Simulation summary

formula & method & ideal work of separation (W$_{sep}$) [J/m2] & shortest distance across the interface [angstrom] & ΔΦ (CoSi relative to NdHg) [eV] \\
\hline
P213 CoSi(110) on Pm-3m NdHg(110) & r2SCAN+rVV10 & 2.52 & 2.70 & 1.63 \\